Simulation summary

compound, space group, system, method, remark, result
baddeleyite (zirconium oxide), -, "point defect H_i, C1 geometry, q = +1", HSE06 at r²SCAN's lattice, -, "H–O bond length at the defect 0.974 angstrom; H···A distance (A = nearest acceptor faced by the defect H, here O) 1.946 angstrom"
beta-gallia, -, "Li_Ga–H_i pair, +1 charge state, 4-fold coordinated Ga site, Cs symmetry", r2SCAN, further local modes may be missing, "H–O bond length at the defect 0.970 angstrom; H···A distance (A = nearest acceptor faced by the defect H, here O) 2.259 angstrom; total magnetic moment (spin contribution) 2 μ_B"
monoclinic HfO2, P21/c, "Si on Hf's site next to interstitial H, charge +1, C1 symmetry", r2SCAN, -, "H–O bond length at the defect 0.986 angstrom; H···A distance (A = nearest acceptor faced by the defect H, here O) 1.735 angstrom; average Si–O bond length over 3 bonds to the defect Si 1.641 angstrom; total magnetic moment (spin contribution) 0 μ_B"
indium gallium zinc oxide, #10, "Zn_Ga–H_i pair, row-ordered Ga/Zn, charge state 0, Cs symmetry", HSE06 at r²SCAN's lattice, -, "H–O bond length at the defect 0.968 angstrom; H···A distance (A = nearest acceptor faced by the defect H, here O) 1.886 angstrom"